Computed values

At the MS-B86bl level, the (100) surface of MoRh4Pt4 in I4/mmm (16.3 Å film) (remark: doubtful: it includes the strain energy of another functional's geometry) shows a specific surface energy of 2.55 J/m2.
At the LDA level, the (010) facet of monoclinic Al₅NAs₄ in Cm, No. 8 (3.8 Å film) (remark: doubtful: it includes the strain energy of another functional's geometry) shows a specific surface energy of 0.68 J/m2.
At the r²SCAN+SOC level, the (11-20) facet of hexagonal Ta₃AsP₂ in P-6m2, No. 187 (5.0 Å film) (remark: doubtful: it includes the strain energy of another functional's geometry) shows a specific surface energy of 2.25 J/m2.
At the r2SCAN level, zinc-site gold (AuZn) (site 2 of 2) in trigonal Zn₂Hg₃CdS₆ in P3m1, No. 156 (1 in 6) shows a unit-cell parameter a of 4.062 Å, a lattice parameter c of 19.98 Å, a mean dopant-site bond length (CN = 4) of 2.616 Å and a volume change per atom of 0.772 %.